First-principles data

According to ωB97X-D3(BJ), the gas-phase reaction HCl + Si(CH3)(OSiH3)3 → CH4 + SiCl(OSiH3)3 (second reactant: a molecular model of a methyl; surface modeled: a low-k organosilicate) has a ΔS_r(T = 298 K, P = 1 bar) of 9.1 J/(mol K). According to r2SCAN with semicore states, an In atom (bonded to 5 O at 2.05 to 2.48 Å) in amorphous In-Ga oxide (In:Ga = 1:1) (defect-free, quenched sample 7) (remark: such values missed their lab check, which had only other elements; a learned potential made the glass) has a C_Q (e²qQ/h) of ¹¹⁵In of 238 MHz.